{"formula": "IrSi on Si(110)", "experiment": "IrSi on Si: Schottky barrier for electrons = 0.9 eV ((100) face, n-type Si, polycrystalline silicide), Schottky barrier for holes = 0.15 eV (p-type)", "xc": "r2SCAN with HSE06 band edges", "barrier height ΦBn [eV]": 0.652, "barrier height ΦBp [eV]": 0.467}
{"formula": "hexagonal TaSi2(10-10) deposited on tetragonal CuGaSe2(110)", "xc": "r2SCAN+rVV10", "remark": "this method failed a lab check: work of separation", "work of interfacial separation [J/m^2]": 1.58}
{"formula": "film of Hf on amorphous HfSiO4", "xc": "DFT (r2SCAN)", "remark": "a learned potential made the glass", "work function of the metal surface exposed by separating the interface [eV]": 3.42, "rigid work of separation [J/m^2]": 2.79}
{"formula": "cubic ZnSe(110)/tetragonal BaSrTi2O6(100) [perovskite (110)]", "xc": "r2SCAN+rVV10 with HSE06 band edges", "barrier height for holes going from the film to the substrate [eV]": 2.72, "barrier height for electrons going from the substrate to the film [eV]": 1.76}
{"formula": "Au(111)/Ca-terminated CaTiO3(010) stack", "xc": "r2SCAN+rVV10", "film–substrate separation [Å]": 2.57}
{"formula": "La2ZnO4", "sg": "Cmce", "case": "(111) surface", "xc": "DFT (r2SCAN)", "γ_surf [J/m^2]": 0.92}
{"formula": "P63mc ZnO(10-10) on Pna21 CdP2(100), fit 3", "xc": "r2SCAN+rVV10 with HSE06 band edges", "barrier height for holes going from the film to the substrate [eV]": -1.75, "barrier height for electrons going from the substrate to the film [eV]": -1.34}
{"formula": "P-3m1 Ta2C(0001) on Cmcm ScGe(001), fit 3", "xc": "r2SCAN+rVV10", "work of interfacial separation [J/m^2]": 3.53, "closest atomic contact across the interface [Å]": 2.61, "CPD [eV]": 1.34}
{"formula": "orthorhombic RuGa2(001)/orthorhombic BaCl2(001)", "xc": "r2SCAN+rVV10 with HSE06 band edges", "barrier height for holes going from the film to the substrate [eV]": 3.83, "barrier height for electrons going from the substrate to the film [eV]": -1.83}
{"formula": "fcc Al(111) deposited on trigonal Ti6O(0001)", "xc": "r2SCAN+rVV10", "work of interfacial separation [J/m^2]": 3.65, "closest atomic contact across the interface [Å]": 2.59, "CPD [eV]": -0.509}
{"formula": "cubic CoSi2(111) deposited on hexagonal WC(11-20)", "xc": "r2SCAN+rVV10", "work of interfacial separation [J/m^2]": 3.64, "closest atomic contact across the interface [Å]": 1.85, "CPD [eV]": 0.417}
{"formula": "hexagonal Mg(0001) deposited on orthorhombic LaYO3(100)", "xc": "r2SCAN+rVV10", "remark": "this method failed a lab check: work of separation", "work of interfacial separation [J/m^2]": 0.928}